Simulation summary

Al(CH3)F(ads) → AlF(ads) + CH3(ads) on γ-TiAl(110) with Al termination
functional: harmonic transition-state theory on optB88-vdW//rev-vdW-DF2
remark: the same calculation in rev-vdW-DF2 missed its lab check on barriers; only an estimate, as no saddle converged
log10(kf/s⁻¹) at 200 °C: 6.9
log10(kf/s⁻¹) at 300 °C: 7.8
log10(kf/s⁻¹) at 400 °C: 8.5
log₁₀(k_−1/s⁻¹), reverse step, per site with θ = 1 for each reacting adsorbate, T = 300 °C: 12.0

one Li atom on free-standing monolayer 1H-MoSe2 with one Se vacancy in the upper face
functional: r2SCAN+rVV10
remark: this method missed its lab check; the top is a crossing of two electronic states
relative energy of the permeation transition state (reference: isolated atom): 1.02 eV
transition-state energy for passing through the sheet, relative to bulk Li: 2.64 eV
energy of the penetration transition state referenced to the adatom on the pristine sheet: 2.62 eV